DFT results

When 2H-niobium disulfide (+2% uniaxial strain along [11-20]) is calculated with optB88-vdW, the density of states N(E) averaged over approximately E_F ± 0.2 eV is 0.960 states/eV per atom, the strain energy is 3.436 meV/atom and the uniaxial stress σ (positive in tension) is 2.779 GPa.
When ZrTiV3Co in R3m is calculated with r2SCAN+rVV10, the density of states N(E) averaged over approximately E_F ± 0.2 eV is 0.695 states/eV per atom.